Calculated properties

perovskite lanthanum lutetium oxide (100) on a hexagonal tungsten mononitride (10-12) substrate / r2SCAN+rVV10 (remark: an idealized interface; this method failed its lab check) / inverse interface capacitance with relaxed ions -0.7 m²/F / added equivalent oxide thickness with relaxed ions -0.3 Å
thallium(0001) in contact with lanthanum gallate (120) / r2SCAN+rVV10 with HSE06 band edges / electron barrier 1.93 eV
trigonal dititanium oxide (0001) on a rhombohedral LaCuO2(01-12) substrate / r2SCAN+rVV10 / shortest distance across 1.95 Å / interface dipole 2.30 eV
orthorhombic iron diphosphide (101) on a cubic lithium chloride (100) substrate / r2SCAN+rVV10 / work of separation 0.33 J/m² / shortest distance across 2.52 Å / interface dipole 0.99 eV
WN on Si(111) / DFT-r2SCAN / interface energy -1.60 J/m²
silver(111) in contact with scandium nitride (001) / r2SCAN+rVV10 with HSE06 band edges / electron barrier 0.02 eV
monoclinic bismuth oxide (10-1) grown on tetragonal strontium orthotitanate (001) / r2SCAN+rVV10 with HSE06 band edges / valence offset (film less substrate) 0.85 eV
SrHfxGe1−xO3 (x = 0.25)–KxNa1−xNbO3 (x = 0.5) heterointerface (substrate: SrTiO3(001)) / a dielectric-dependent hybrid with spin–orbit coupling / hole barrier from the first layer into the second -0.013 eV / computed first layer's gap 4.566 eV / computed second layer's gap 3.110 eV
a-SiO2/largely crystalline HfO2 stack with a dipole layer of 75% P/25% In oxide / r2SCAN with HSE06's opening (remark: a learned potential made the glass) / computed slab gap 4.467 eV
amorphous B0.9Dy0.1O1.5 on 4H-SiC / DFT-r2SCAN (remark: a learned potential made the glass) / insulator density 2.314 g/cm³ / insulator's optical permittivity 2.149
TaPd2 on diamond(110) / DFT-r2SCAN / interface energy 4.19 J/m²
crystalline Mo3Ta in contact with a-HfSiO4, with 2 O/nm² at the interface / DFT-r2SCAN (remark: a learned potential made the glass; this method failed its lab check) / effective work function 4.253 eV
Y2In on 6H-SiC(0001) / DFT-r2SCAN / interface energy 1.58 J/m²
CuZn on Si(001) / DFT-r2SCAN / interface energy 0.96 J/m²
orthorhombic iron diselenide (101) on a cubic aluminum phosphide (110) substrate / r2SCAN+rVV10 / work of separation 0.87 J/m² / shortest distance across 2.39 Å / interface dipole -0.24 eV
amorphous B0.8Ta0.2O1.7 on Ga2AsP / r2SCAN with hybrid band edges (remark: a learned potential made the glass; this method failed its lab check) / electron barrier 1.76 eV / hole barrier 3.953 eV